Computed values

Within HSE06+D3(BJ), monoclinic V<sub>4</sub>I<sub>5</sub>Br<sub>3</sub> [Cm] (remark: not the ground state; doubtful: it includes the strain energy of another functional's geometry) is found to have an energy relative to the composition-weighted average of VI<sub>2</sub> and VBr<sub>2</sub> in their P-3m1 forms of 14.46 meV per atom. V4IBr7 [P3m1] was studied in HSE06+D3(BJ) (remark: not the ground state; doubtful: it includes the strain energy of another functional's geometry), where its energy relative to the composition-weighted average of VI<sub>2</sub> and VBr<sub>2</sub> in their P-3m1 forms equals 7.088 meV per atom.